Computed values

formula	symmetry	system	theory	remark	result
gaseous C(OH)2⁻	-	doublet, in loosely held pieces, anion of: dihydroxocarbon	ωB97X-D3(BJ)	-	zero-point vibrational energy 0.586 eV; lowest vibrational frequency in the harmonic approximation 63 1/cm; maximum harmonic wavenumber ν̃_max 4277 1/cm
gas-phase reaction TaBr5 + HF → TaFBr4 + HBr	-	-	ωB97M(2)//PBE0-D3(BJ)	-	enthalpy of reaction at 298 K -26.9 kJ mol⁻¹
H-covered GaN(0001)	-	reaction H* + H* → H2(g) (recombinative desorption) at two neighbouring top atoms (Ga-H and Ga-H), H on three top atoms in four, 1.05 nm² cell	RPBE//r²SCAN+rVV10	not checked against measurements	energy of reaction to the separated products 1.98 eV; energy of reaction to the adsorbed products (desorption not included) 2.04 eV; desorption energy of the gas-phase product -0.06 eV
interstitial H in a-InGaZnO4 cooled at a rate of 270 K ps⁻¹	-	sample-averaged, EF = CBM, ½H2 reference	DD-PBE0	a learned potential made the glass; not checked against measurements	E_form (q = +1, most stable site) -0.73 eV; ΔEf(q = -1) at the lowest-energy site, with q = -1 limited to the hydride 0.12 eV
β-Si3N4 (0001) surface with NH2 and NH densities of 6.0 and 6.0 nm⁻², respectively	-	reaction N-H* + AlCl3 → N-AlCl2* + HCl (first ligand exchange), cell cross-section 1.50 nm² parallel to the surface	ωB97M-V//r²SCAN+rVV10 with a CCSD(T) cluster correction	not checked against measurements	adsorption energy before reaction, E(adsorbed) − E(separated) -2.36 eV; overall reaction energy, from separated reactants to separated products -0.62 eV; reaction energy from separated reactants to adsorbed products, before desorption -1.00 eV; desorption energy of the gas-phase product 0.38 eV
the gas-phase dissociative electron attachment e⁻ + WH2Cl3 → WH2Cl2 + Cl⁻	-	-	CCSD(T)//ωB97X-D3(BJ)	not checked against measurements; a structure keeps a stray imaginary mode	Eth (thermochemical, 0 K) 0.04 eV
gas-phase dissociative electron attachment e⁻ + MeN=CH2 → CH3NCH + H⁻	-	parent molecule: N-methylmethanimine	ωB97M-V//ωB97X-D3(BJ)	not checked against measurements	Eth (thermochemical, 0 K) 3.34 eV
gas-phase ion-pair formation e⁻ + InMe3(NHMe2) → InMe3⁻ + HNMe2⁺ + e⁻	-	-	ωB97M-V//ωB97X-D3(BJ)	not checked against measurements	Eth (thermochemical, 0 K) 8.79 eV
rhodium (211) surface with adsorbed SiH	-	1.07 nm² of surface per periodic cell	rev-vdW-DF2	-	work function at a coverage of 7.5 per nm² 4.82 eV; layer-averaged Bader charge of the adsorbates at a surface density of 7.5 nm⁻² 0.68 e; work function at a coverage of 9.4 per nm² 4.65 eV; layer-averaged Bader charge of the adsorbates at a surface density of 9.4 nm⁻² 0.69 e; work function at a coverage of 11.2 per nm² 4.50 eV; layer-averaged Bader charge of the adsorbates at a surface density of 11.2 nm⁻² 0.67 e
hydroxylated monoclinic ZrO2(-111), with 4.5 bridging OH per nm²	-	reaction [C4H10O3P]H* + MoCl5 → [C4H10O3P]MoCl4* + HCl at a full inhibitor layer of butylphosphonic acid (bound by BuPO3H2 + OH* → PC4H10O3* + H2O; 4.5 per nm²), less one molecule per cell,, 1.33 nm² cell, gas at 10 Pa	transition-state theory on optB88-vdW//r²SCAN+rVV10	not checked against measurements; a chelated product may be lower; an unconfirmed saddle; the reference layer relaxed to a lower form; the separated products may be too high; with estimated vibrations	log10 of the net rate per site in s⁻¹ at 250 °C, ignoring competing reactions -0.4; log10 of the net rate per site in s⁻¹ at 400 °C, ignoring competing reactions -0.5; log10 of the net rate per site in s⁻¹ at 550 °C, ignoring competing reactions -0.5
low quartz (SiO2)	-	hydrogen interstitial neighboring a tin-for-silicon substitution, charge 0, spin 1/2, about C1 symmetry, nucleus: O with 1 Si at 1.61 Å and 1 Sn at 1.95 Å, 1.95 Å from the atom with the most spin	r²SCAN on HSE06 geometries	-	¹⁷O quadrupole coupling constant -4.30 MHz; spin density integrated over the atom's Voronoi cell 0.120 electrons
polar orthorhombic ZrO2 whose cation sites are 6.25% Y and 3.12% Ti, with 1.56% of the O sites vacant to compensate	-	zero stress, single Zr29Y2TiO63 SQS, single domain, axis 1 ∥ long axis, axis 3 ∥ P (fluorite reference)	HSE06	not checked against measurements	elastic stiffness constant C44 75 GPa; elastic stiffness constant C55 39 GPa; elastic stiffness constant C66 104 GPa
atomic I adlayer on N-terminated ε-TaN(10-11)	-	1.12 nm² of surface per periodic cell	rev-vdW-DF2	not checked against measurements	integral formation energy per adsorbate at 0.9 nm⁻², referred to gaseous I2 -2.68 eV; integral formation energy per adsorbate at 1.8 nm⁻², referred to gaseous I2 -2.71 eV; integral formation energy per adsorbate at 2.7 nm⁻², referred to gaseous I2 -2.71 eV; integral formation energy per adsorbate at 3.6 nm⁻², referred to gaseous I2 -2.72 eV; integral formation energy per adsorbate at 4.5 nm⁻², referred to gaseous I2 -2.41 eV; integral formation energy per adsorbate at 5.4 nm⁻², referred to gaseous I2 -2.20 eV
elementary step N2O* + * → N2* + O* on Ir(111)	-	-	rev-vdW-DF2	-	dTS(N-O), breaking bond 1.50 Å; ν_imag of the transition state (magnitude, slab frozen) 456 1/cm; net QTAIM charge on the adsorbate in the transition state -0.70 e; ZPE difference between transition state and initial state -0.03 eV
4H-SiC	No. 186	fluorine interstitial neighboring a nitrogen-for-carbon substitution, most favourable atomic arrangement for each defect charge	HSE06	the pair may not be bound; not checked against measurements	min eig(Pij), elastic dipole tensor, q = +2, EF − E_VBM = 0 (positive for expansion) 5.8 eV; intermediate principal component of the defect elastic dipole in charge state +2, Fermi energy at the valence-band maximum, positive for a defect that expands the host 6.2 eV; maximum eigenvalue of the elastic dipole tensor Pij for q = +2 and EF = E_VBM (positive = expansive) 18.5 eV
AlMe2(OiPr) adsorbed on TiN(111), with a full layer of NH in the places of the next N	-	adsorbed as the whole molecule, 1.08 per square nanometre	rev-vdW-DF2	not checked against measurements; an idealized termination; counts from the monomer, though the vapour can be largely dimers	ΔE_ads (negative means binding) -1.17 eV
amorphous In-Ga-Zn oxide (In:Ga:Zn = 1:3:6)	-	Zn atom (neighbours O at 1.90, 1.95, 2.05 and 2.07 Å; nearest metal Zn at 2.83 Å; 4.55 Å from the defect) at an O vacancy (charge +1; the missing O was bonded to 1 In, 2 Ga and 1 Zn; nearest metals Ga at 1.7 Å, Zn at 2.2 Å, In at 2.6 Å, Ga at 2.8 Å and Ga at 3.1 Å)	HSE06 on r²SCAN geometries	a learned potential made the glass; this form is never the stable one in HSE06	s-orbital spin population in the atom's PAW sphere 0.004 electrons; p-electron spin moment of the atom within its PAW sphere 0.002 electrons; d component of the site-projected spin magnetisation (PAW sphere) 0.001 electrons
amorphous In-Ga oxide (In:Ga = 1:5)	-	O atom (neighbours Ga at 1.89 Å (which has 4 O), Ga at 1.89 Å (4 O), Ga at 1.91 Å (5 O)), defect-free, quenched sample 1	HSE06 ΔSCF on r²SCAN geometries	not checked against measurements; a learned potential made the glass	O 1s XPS binding energy shift vs. the mean over O atoms in the defect-free film 0.22 eV
gaseous As(OMe)3	-	name: trimethoxyarsine	binary-encounter-Bethe (BEB) theory on Hartree-Fock orbitals with an ωB97M-V threshold	not checked against measurements	electron-impact TICS at 70 eV 15.5 Å²; electron-impact TICS at 100 eV 15.5 Å²; electron-impact TICS at 200 eV 12.8 Å²; electron-impact TICS at 500 eV 7.72 Å²; electron-impact TICS at 1000 eV 4.73 Å²
MoSi2	I4/mmm	randomly placed Mo vacancies, 5.8 per 100 lattice sites, or 17% of the Mo sites	r²SCAN on PBEsol geometries	-	approx. Mo share of PDOS(EF) 68 %; approx. Si share of PDOS(EF) 32 %
fcc Cu	-	magnesium–vacancy pair, lowest-energy state along the hop path	RPBE	the same calculation in PBEsol missed its lab check	lowest principal value of the force dipole tensor (positive when it dilates the crystal) -0.4 eV; intermediate eigenvalue of the elastic dipole tensor (positive for lattice expansion) 2.0 eV; largest principal value of the elastic dipole tensor (positive for lattice expansion) 2.9 eV
amorphous GaZnO_x (Ga/Zn = 1/1)	-	O atom (bonded to 3 Ga; 2.90 Å from the defect) at interstitial H (charge -1; as H on metal; nearest metals Zn at 1.6 Å, Ga at 2.2 Å, Ga at 2.4 Å, Ga at 2.9 Å and Ga at 3.0 Å)	r2SCAN	not checked against measurements; a learned potential made the glass; usually not the lowest form at this charge; without the cell's charged background, about 0.2 eV higher per unit of positive charge; with the core hole its sign may differ	initial-state ΔBE(O 1s) vs. the O mean in the defect-free film 0.22 eV; ΔEB(O 1s, initial state) with respect to the same site in the defect-free cell -0.11 eV
Au-Al compound AuAl2	No. 225	V_Au–F complex	r2SCAN	not checked against measurements	base-10 logarithm of the number of vacancies per host atom needed to bind half of the fluorine atoms at 100 °C -26.1; base-10 logarithm of the number of vacancies per host atom needed to bind half of the fluorine atoms at 400 °C -14.5; base-10 logarithm of the number of vacancies per host atom needed to bind half of the fluorine atoms at 800 °C -9.1
theta-Al2O3	-	fluorine-for-oxygen substitution, most favourable atomic arrangement for each defect charge	HSE06	it may have changed its form; not checked against measurements	formation enthalpy change of the defect in charge state -1 with -2% equibiaxial strain in the (001) plane, Fermi energy at the valence-band edge 402 meV